## fluorinated alpha-Al2O3(0001), 15.3 F/nm², ligand transfer F* + SiCl4 → Cl* + SiFCl3, which hands Cl to a top Al atom (originally bonded to 3 O and 3 F), 1.37 nm² cell
transition-state theory on r2SCAN+rVV10 results
remark: this method missed its lab check on barriers; a higher saddle may lie on the way; a surface atom is also pulled from its site
log10 of the reaction rate per free site (s⁻¹) from the gas at 1 Torr and 150 °C: -33.3
log10 of the reaction rate per free site (s⁻¹) from the gas at 1 Torr and 250 °C: -26.6
log10 of the reaction rate per free site (s⁻¹) from the gas at 1 Torr and 350 °C: -22.0
log10 of the surface reaction rate constant in s⁻¹ at 150 °C, from the adsorbed state: -25.6
log10 of the surface reaction rate constant in s⁻¹ at 250 °C, from the adsorbed state: -18.3
log10 of the surface reaction rate constant in s⁻¹ at 350 °C, from the adsorbed state: -13.4

## the aqueous cleavage of the Si-Si bond of Si(OH)F2-SiH3 (a cluster model of silicon) by HF, 3 further explicit waters, etchant at 1 mol/L, associative path
r2SCAN-D4/SMD//B3LYP-D4 results
remark: this method missed its lab check
G(product complex) − G(separated reactants) at 25 °C: -94.0 kJ mol⁻¹

## gas-phase reaction SiH2F2 → SiHF2 + H
a collision-limit estimate on ωB97M-V//PBE0-D3(BJ) with Lindemann falloff results
remark: not checked against measurements
log10(k_max / s⁻¹) at 300 °C in 100 Pa N2, with k_max an upper bound on the rate constant: -22.1

## Hf(OMe)4 adsorbed on bare Ru(0001), coverage 0.99 per nm², intact
rev-vdW-DF2 results
d_min(Hf_ads-Ru_surf): 2.61 Å

## the aqueous cleavage of the Sc-N bond of Sc(OH)2(H2O)-NHSc(OH)2(H2O) (a cluster model of ScN) by acid hydrolysis with H3O⁺, 3 further explicit waters, etchant at 1 mol/L, hydrolysis
PBE0-D3(BJ)/SMD//B3LYP-D4 results
remark: this method missed its lab check; the metal has fewer neighbors than in many solids, so may react far more easily than its film; the metal may hold too few waters; ωB97M-V's barriers on metals are below measured ones; forms with a further bridge, which can be much lower, were left out
activation free energy at 25 °C (largest rise from the reactants or any earlier minimum): 52.3 kJ mol⁻¹
log₁₀(k_TST/s⁻¹) per bond (25 °C, [etchant] = 1 M): 3.6

## clean Si(001)-2×1, band of the rock of SiH2 bonded to two Ge (one mode per cell) at the reacting site after the step SiH2(g) → SiH2* (at the two atoms of one dimer (bare Ge and bare Ge)), 2.4 nm² cell
PBEsol results
remark: not checked against measurements; the product may have lower forms
surface-normal component of the infrared intensity per cell: 0.0 km/mol

## hcp Zr (30-31)[1-210] symmetric tilt grain boundary
r2SCAN results
remark: not checked against measurements; r2SCAN puts another bulk phase lower; a lower structure may exist; may depend on the cell's size
W_sep (to plain, relaxed crystal faces): 3.01 J/m^2

## aqueous conversion of [Zn(C2H7NO)2(H2O)2]²⁺ (octahedral, singlet, ligand bound by 2 alcohol OH and 2 amine N, protonated at coordinated alcohol O ×2) to [Zn(C2H7NO)2(H2O)3]²⁺ (octahedral, singlet, ligand bound by 1 alcohol OH and 2 amine N, protonated at alcohol O and coordinated alcohol O), balanced by liquid water; ligand, in any protonation state: ethanolamine
ωB97M-V/SMD//B3LYP-D4 with 12 explicit outer waters and a learned potential's vibrations results
remark: not checked against measurements; unsure by about 10 kJ/mol
standard Gibbs free energy change at 25 °C: 1.0 kJ mol⁻¹

## dissociative (e,2e) ionization of gas-phase RhH(CO)4 to CO⁺ and neutral RhH(CO)3
B2GP-PLYP-D3(BJ)//ωB97X-D3(BJ) results
remark: not checked against measurements
0 K thermochemical threshold energy: 14.97 eV

## Al (Fm-3m), in shear on (001) along [110], other stresses relaxed
r2SCAN results
relative volume change at 1.4% shear strain: 0.0 %
relative volume change at 3.5% shear strain: 0.1 %
relative volume change at 7% shear strain: 0.5 %
relative volume change at 10.5% shear strain: 1.2 %
relative volume change at 14% shear strain: 2.0 %
relative volume change at 17.5% shear strain: 3.0 %

## amorphous SiO2 film surface with an areal OH density of 4.1/nm², SiH3(NSi2H6) adsorbed, 1.45 nm² cell
transition-state theory on HSE06-D3(BJ)//r2SCAN+rVV10 results
remark: not checked against measurements; one patch of a glass that a learned potential made; the slab has a lower form
activation energy of non-dissociative desorption at 250 °C (Arrhenius): 0.80 eV
common logarithm of k_des in s⁻¹ for the molecularly adsorbed species leaving intact at 150 °C: 7.8
common logarithm of k_des in s⁻¹ for the molecularly adsorbed species leaving intact at 250 °C: 9.7
common logarithm of k_des in s⁻¹ for the molecularly adsorbed species leaving intact at 350 °C: 10.9
common logarithm of k_des in s⁻¹ for the molecularly adsorbed species leaving intact at 450 °C: 11.7

## O vacancy near the interface of SiO2 on both polar faces of 4H-SiC, 0.9 Å into the amorphous SiO2 from interface 1, the Si face, (0001), of 4H-SiC against SiO2, total charge +1, reaction: Si-H-Si → Si-Si + H on a nearby anion
r2SCAN results
remark: one path at one site in one model; not checked against measurements
forward activation energy: 2.41 eV

## ZnInGaO4 (R3m), Ca incorporated on the Ga sublattice (Ca_Ga), ordered model, charge -1
r2SCAN results
on-site spring constant k_min of calcium in the most compliant direction: 14.7 eV/Å²
Ca self-force constant in the principal direction of intermediate stiffness: 15.2 eV/Å²
on-site spring constant k_max of calcium in the direction of greatest stiffness: 15.2 eV/Å²

## surface reaction SiI3N(C(CH3)(NCH(CH3)2))(CH(CH3)2)(ads) → iPr-amd(ads) + SiI3(ads) on the Ni/Si termination of NiSi(111), iPr-amd: N,N'-diisopropylacetamidinate
harmonic transition-state theory on rev-vdW-DF2 results
remark: this method missed its lab check on barriers; only an estimate, as no saddle converged
log10 of the reverse rate constant in s⁻¹ at 300 °C, per site at unit coverages: -9.6
base-10 logarithm of the reactive sticking coefficient at 300 °C: -1.2

## GaN, Pt incorporated on the Ga sublattice (Pt_Ga), net spin 2 μB at charge -1 and 1 μB at charge -2
DD-r2SCAN results
remark: such values missed their lab check
ΔE_rel at q = -1, initial geometry q = -2: 0.87 eV
S (q = -1, from the q = -2 geometry): 42
effective mode energy in charge state -1, one-dimensional -1/-2 configuration coordinate: 18 meV
ΔE_rel at q = -2, initial geometry q = -1: 0.74 eV
S (q = -2, from the q = -1 geometry): 40
effective mode energy in charge state -2, one-dimensional -1/-2 configuration coordinate: 15 meV

## an isolated pair of neutral S and Zn atoms, lowest electronic state found, relative to the separate atoms
scalar-relativistic CCSD(T) results
remark: not checked against measurements
E_int at R = 1.8 Å: -0.530 eV
E_int at R = 2 Å: -1.257 eV